Zn5SSe3Te (Imm2), (010) surface plane, 4.0 Å thick layer; SevenNet-l3i5 (machine-learned potential); surface energy 0.24 J/m²
SnGeO4 (P2_1/m); PBEsol; energy of formation -1.67 eV per atom
WTe2, tantalum-for-tungsten substitution in a sheet, Ta doping level: 14.3%; optB86b-vdW (remark: doubtful: the moment doesn't fit the electron count, so bands are partly filled on this k-mesh); net spin moment of the cell 0.555 μB; largest spin moment on one atom 0.070 μB
B6P (R-3m), neutral boron-on-phosphorus antisite, 28-atom host supercell, P-rich regime; WC (remark: doubtful: it includes the strain energy of another functional's geometry); defect formation energy 4.17 eV
In6PSb5 (P-3m1), Sn substituting for Sb (site 2 of 3), 20% Sn; SCAN (remark: doubtful: the k-mesh, or the interpolation on it, may be too coarse); density of states within about 0.4 eV of the Fermi level 0.518 states/eV per atom
SrPdCdGa2 (P4/nmm), (110) surface, 4.4 Å film; PBEsol; surface energy 0.91 J/m²
wurtzite CdS; HSE06; theoretical band gap 2.22 eV [expt.: band gap = 2.4 eV (bulk)]
FeGa2S4 (P-3m1), atomically thin sheet, N = 2 layers; rev-vdW-DF2; mean distance to the nearest neighbour 2.288 Å; height between the outermost atoms 21.35 Å; mean spacing of the layers 12.25 Å